Calculated properties

Formula; Space group; System; Functional; Remark; Result
cubic GaAs; -; hafnium incorporated on the gallium sublattice (HfGa), charge 0, spin 1/2, about D2 symmetry, nucleus: Hf with 4 As at 2.58 to 2.59 Å, part of the defect and with the most spin; DD-PBE0 on HSE06 geometries; "hardly checked against measurements for such a metal; the orbital term is left out, and may be large; the isotropic part lacks core polarization"; "isotropic hyperfine coupling constant of ¹⁷⁷Hf 8.69 MHz; dipolar ¹⁷⁷Hf hyperfine coupling constant T (A∥ = a_iso + 2T) 9.25 MHz"
trigonal Cu2Al3; P-3m1, No. 164; random distribution of aluminum vacancies, 6.0 per 100 lattice sites, or 10% of the Al sites, atoms at rest, averaged over directions; PBEsol + Kubo-Greenwood; over 15% unsure, as the sampled cells differ; "ρ_res 33.8 uOhm cm; residual resistivity per unit defect concentration 5.6 μΩ cm per % of sites"
N diffusion along the Σ17 (530)[001] symmetric tilt grain boundary in bcc Mo; -; -; r2SCAN; this method missed its lab check; "energy of substitutional N relative to the lowest-energy N configuration there 1.19 eV; ΔE(N_i) relative to the most stable N state there 0.00 eV"
reaction Si2H6* → 2 SiH3* on Si-terminated PtSi(011) (axes b < a < c) precovered with 15.8 Si per nm²; -; 1.58 nm² cell; r²SCAN+rVV10//rev-vdW-DF2; "the same calculation in rev-vdW-DF2 missed its lab check on clean surfaces' barriers; the surface itself rearranges; the layer rearranges into a lower form than its reference; the search may have missed a lower arrangement of the layer"; reverse activation barrier from the separately adsorbed products 2.57 eV
In-Ga-O in the amorphous phase (In:Ga at. ratio 1:5); -; O atom (bonded to 3 Ga at 1.84 to 1.95 Å) (the higher in coupling of 2 such), defect-free, quenched sample 7; r2SCAN; "such values missed their lab check; a learned potential made the glass"; "¹⁷O QCC (C_Q) 5.37 MHz; EFG asymmetry parameter η 0.20"
NH2/NH-terminated β-Si3N4(0001) (6.0 NH2/nm², 6.0 NH/nm²); -; "etch step (*N)SiF3 + H(g) → *N• + SiHF3(g) (H• breaking the last Si-N back bond, from the Si side; once the site has reacted with 2 HF), 1.50 nm² cell"; RPBE//r²SCAN+rVV10; "r2SCAN+rVV10 missed its lab check on barriers; a lower path may exist; any barrier to the etchant's arrival is left out; semilocal DFT tends to lower or remove radicals' barriers; the saddle covers only a later part of the step"; "barrier height ΔE‡ above the adsorbed pre-reaction complex 0.41 eV; TS energy relative to isolated reactants 0.47 eV; effective barrier (largest energy rise from an earlier to a later state along the pathway, including desorption) 0.47 eV"
one Ar atom on free-standing monolayer 1H-WSe2 with a double Se vacancy spanning both faces at minimum separation; -; at the transition state for passing through; r²SCAN+rVV10; "bonds of the sheet break open; new bonds form within the sheet"; "substrate deformation energy 3.91 eV; total magnetization 0.00 μB; magnitude of the largest atomic moment opposing the main one, in its PAW sphere 0.45 μB; largest per-atom magnetic moment, absolute size within its PAW sphere 0.45 μB"
bixbyite In2O3; Ia-3, No. 206; vacancy–vacancy defect pair (VO–VIn), on the In site with 6 O neighbours at a mean 2.19 Å, net spin 1 μB at charge +2 and 0 μB at charge +1; HISS; "one charge is never the lowest (negative U); such values missed their lab check"; Franck-Condon photoionization energy for electron release from charge +1 3.04 eV
8-formula-unit perovskite SrHfO3 cell containing 2 Er in place of Hf and 1 vacant O site; -; lowest arrangement found, stress-free, space group Pm, pseudocubic axes a ≤ b ≤ c; PBEsol; the same calculation in PBEsol on the r2SCAN+rVV10 structure missed its lab check; "aa component of the electronic dielectric tensor 4.35; high-frequency relative permittivity ε_∞ in the b direction 4.31; ε^∞_cc 4.31"
halite-structure MgO with 2 Al at Mg sites plus 1 Mg vacancy, 16 formula units per cell; -; lowest arrangement found, stress-free, space group I4/mmm; r²SCAN+rVV10; not checked against measurements; "O-projected weight of the valence band edge 0.98; O weight at the conduction band minimum (CBM) 0.52; Mg weight at the conduction band minimum (CBM) 0.37; Al weight at the conduction band minimum (CBM) 0.12"
a-InGaZnO (In:Ga:Zn = 2:3:1); -; "O atom (bonded to 1 In and 2 Ga; 2.98 Å from the defect) at an O vacancy (charge 0; the missing O was bonded to 1 In, 2 Ga and 1 Zn; nearest metals In at 1.6 Å, Ga at 1.7 Å, Ga at 2.3 Å, Zn at 2.8 Å and Ga at 3.4 Å)"; LAK on r²SCAN geometries; "such values missed their lab check; a learned potential made the glass"; ¹⁷O QCC (C_Q) 5.34 MHz
Ga-vacancy defect near the interface of a pseudomorphically strained Al0.5Ga0.5N epilayer on GaN(0001); -; 4.2 Å into the GaN from interface 2, the N face, (000-1), of GaN against Al0.5Ga0.5N, at a site bonded to 4 N; r2SCAN; "one site in one model; the same calculation in HSE06 missed its lab check"; "U_eff (q = -1) 0.41 eV; U_eff (q = -2) 0.42 eV"
W/o-Hf0.5Zr0.5O2/W stack in short circuit ((001)-oriented Pca2_1 film, (110)-oriented metal); -; 10 cation planes thick, ordered alloy, bcc W strained to fit the film, abrupt single-domain model, polarization counted from cubic fluorite; PBEsol on r²SCAN+rVV10 geometries; not checked against measurements; electric field across the film thickness (negative when opposing the polarisation) 2.0 MV/cm
epitaxial Al0.25Ga0.75N on GaN(0001) with no misfit strain relaxation; -; "Ga atom (bonded to 3 N at 1.96 to 2.01 Å; 1.9 Å from the defect's centre; 1.6 Å into the Al0.25Ga0.75N from the interface at the Ga face (0001) of GaN) at an N vacancy (charge 0; spin moment 1 μB; 1.0 Å into the Al0.25Ga0.75N from the interface at the Ga face (0001) of GaN) in a stack"; HSE06 ΔSCF; "atoms' shifts narrowly missed their lab check; one small model of the interface; the alloy is an ordered stand-in; the mean of any spin-split line"; Ga 2p chemical shift relative to the same atom in the absence of the defect -0.23 eV
adsorbate cyclo[CCCCHCH] on a Ti5Si3(0001) slab with Si and Ti both in the terminating layer; -; -; rev-vdW-DF2; "this method missed its lab check; the program warned about an electronic state"; energy of formation from CH4(g) and H2(g) 4.23 eV
Ge-I; -; interstitial vanadium, at the measured lattice, charge +2, spin 3/2, about Td symmetry, nucleus: V with 10 Ge at 2.58 to 2.86 Å, part of the defect and with the most spin; HSE06; not checked against measurements; ⁵¹V quadrupolar coupling constant 0.00 MHz
hexagonal Ti2AlC; P6_3/mmc, No. 194; gold diffusion via vacancies, on Al's site, paired with a vacancy of Al; optB86b-vdW on r²SCAN geometries; "not checked against measurements; activation energies built on it missed their lab check"; "in-plane migration barrier, (001) plane 0.88 eV; energy of the highest solute–vacancy exchange transition state above the lowest-energy solute–vacancy pair 0.28 eV"
orthorhombic Hf0.5Zr0.5O2(100) slab supported on non-crystalline SiO2; -; "Zr atom (bonded to 6 O at 1.99 to 2.79 Å and 1 Cl at 2.50 Å; bonded to the added Cl; 1.5 Å into the orthorhombic Hf0.5Zr0.5O2 from the interface) at an O vacancy with added Cl (charge +1; 0.1 Å into the amorphous SiO2 from the interface) in a stack"; HSE06 ΔSCF; "atoms' shifts narrowly missed their lab check; one small model of the interface; the alloy is an ordered stand-in"; chemical shift of the Zr 3d line relative to its mean in defect-free orthorhombic Hf0.5Zr0.5O2 0.39 eV
amorphous Ga-Zn oxide (Ga:Zn = 1:1); -; "Zn atom (neighbours O at 1.88, 1.95, 2.03 and 2.10 Å; nearest metal Zn at 2.88 Å), defect-free, quenched sample 8"; HSE06 ΔSCF on r²SCAN geometries; "not checked against measurements; a learned potential made the glass"; Zn 2p core-level binding energy shift relative to the Zn average in the defect-free film -0.05 eV
thermal ALD of Ru on Ru(10-15) from Ru(chd)(CO)3, then O2, then H2; -; doses: 10 Pa for 2 s then 100 Pa for 10 s then 100 Pa for 10 s, with 5 s purges, chd: 1,3-cyclohexadiene; a mean-field microkinetic model on r²SCAN+rVV10//rev-vdW-DF2 (worse than guessing on published processes); "this model missed its lab check; every site acts as a step edge in the model; the precursor already loosens a ligand as it lands; the model has no sink for the precursor's carbon, so any that stays limits growth; saturation is unsure, as dense layers rebuild the surface; unlimited, CVD-like growth from an endless supply of gas, with solid C favoured; the cycles swing, perhaps falsely, and their mean is taken"; net Ru deposition per ALD cycle at 200 °C 38 atoms/nm²
(2×1)-reconstructed Si0.5Ge0.5(100) surface with each dimer atom terminated by one chlorine atom; -; "etch step (*Si)GeCl3 → *SiCl + GeCl2(g) (GeCl2 leaving; once the site has reacted with 2 HCl), at the Ge that starts bonded to Cl at 2.15, Cl at 2.15, Cl at 2.15 and Si at 2.43 Å, whose 2.15 Å bond breaks, whose 2.43 Å bond breaks, 1.22 nm² cell"; RPBE//r²SCAN+rVV10; "not checked against measurements; includes the strain of a crowded layer; may include the relief of strain in an etched pit; one random arrangement of the alloy"; reaction energy, products adsorbed (before desorption) -1.08 eV
P substituting for Ni at the (111) twin boundary in MnP-type NiSi; -; most stable site, one solute atom per 1.14 nm²; r2SCAN; -; "d_min(P-Ni) at the P solute 2.24 Å; d_min(P-Si) at the P solute 2.36 Å; Bader partial charge of the P impurity atom -0.97 e; V_Voronoi of the P solute 13.9 Å³"
the gas-phase dissociation Cu(dmae)2⁺ → Cu(dmae) + dmae⁺ (rearranged); -; dmae: 2-dimethylaminoethoxo; ωB97M-V//ωB97X-D3(BJ); not checked against measurements; fragmentation energy at 0 K 1.55 eV
hydroxylated monoclinic HfO2(-111), with 2.3 terminal OH and 2.3 bridging OH per nm²; -; Nb atom (bonded to 5 Cl, and to O of the surface) of intact adsorbed NbCl5, coverage 0.76 per nm²; HSE06 ΔSCF on r²SCAN+rVV10 geometries; "not checked against measurements; a bond of the surface opens; less sure, as electrons probably drifted into a level that the hole pulls down; less sure for a transition metal in a compound"; ΔBE(Nb 3d5/2) vs. gas-phase NbCl5 (reference Nb bonded to 5 Cl) -1.81 eV